Computed values

Task: estimate the r2SCAN+rVV10 result for the AbA/CaC/AcA/CaC polytype of 4-layer MoSe2 (anion positions in capital letters, lowest atomic plane first) (remark: not checked against measurements).
Answer: share of the conduction band minimum on layer 1 from the bottom 8 %, share of the conduction band minimum on layer 2 from the bottom 34 %, share of the conduction band minimum on layer 3 from the bottom 41 % and share of the conduction band minimum on layer 4 from the bottom 17 %